DFT results

the gas-phase protolysis W(NH2)2F4 + NH3 → W(NH2)3F3 + HF
functional: ωB97M-V//ωB97X-D3(BJ)
remark: this method missed its lab check on activation energies
enthalpic barrier at 298 K from infinitely separated reactants along the singlet reaction path: 70.0 kJ mol⁻¹